DFT-LDA predicts that GaAlP2 in P3m1 has a reciprocal of the direction-averaged inverse hole effective mass of 0.321 m0.
r2SCAN meta-GGA predicts that orthorhombic lead orthosilicate in No. 62 has a reciprocal of the direction-averaged inverse hole effective mass of 1.585 m0.
r2SCAN meta-GGA gives Pb2CdSnS4 in R3m a reciprocal of the direction-averaged inverse hole effective mass of 0.315 m0.
OFR2 predicts that hexagonal cadmium selenide (+2.4% uniaxial strain parallel to [1-100]) has a reciprocal of the direction-averaged inverse hole effective mass of 0.232 m0, a strain energy of 1.830 meV per atom and an axial stress under uniaxial loading (tensile positive) of 1.003 GPa. In the lab, unstrained CdSe (P63mc) shows a hole mass of 0.6 m_e (density-of-states).
GGA-PBEsol predicts that Cs2InBiI6 in R3 (+1.5% shear strain between [1-100] and [0001]) (remark: doubtful: the cells may differ in a second way, such as a distortion that only some of them made, so their differences needn't come from the stated change) has a reciprocal of the direction-averaged inverse hole effective mass of 0.061 m0, a strain energy of -1.004 meV per atom and a τ of -0.106 GPa.
TASK gives ICl3 in P-1 a reciprocal of the direction-averaged inverse hole effective mass of 2.503 m0.
HSE06 hybrid DFT gives tetragonal K2GeClBr5 in No. 107 (remark: doubtful) a reciprocal of the direction-averaged inverse hole effective mass of 1.122 m0.
r²SCAN+D3(BJ)-ATM predicts that Ca6SO2Cl6 in P-31m has a reciprocal of the direction-averaged inverse hole effective mass of 1.433 m0.
GGA-PBEsol gives monoclinic strontium silver gold oxide Sr2AgAuO4 in No. 12 (remark: doubtful: two programs disagree under PBEsol) a reciprocal of the direction-averaged inverse hole effective mass of 0.769 m0.
r2SCAN meta-GGA predicts that monoclinic cesium silver gold sulfide CsAg2AuS2 in No. 15 (in the unit cell of RbAg2AuS2) has a reciprocal of the direction-averaged inverse hole effective mass of 0.513 m0.
r2SCAN meta-GGA predicts that tetragonal cesium strontium fluoride Cs2SrF4 in No. 139 (remark: doubtful) has a reciprocal of the direction-averaged inverse hole effective mass of 4.807 m0.
mBJ predicts that monoclinic gallium aluminum phosphide Ga2AlP3 in No. 8 (+2% biaxial strain in (010), no Poisson relaxation) has a reciprocal of the direction-averaged inverse hole effective mass of 0.380 m0.